First-principles data

the RPA on a reaction (on r2SCAN's orbitals, with some energies from r2SCAN) gives ordered In0.5Al0.5N in Pna21 (reaction: release_N2) (remark: from its rivals) an energy to give off N2 by the RPA of 0.15 eV per molecule.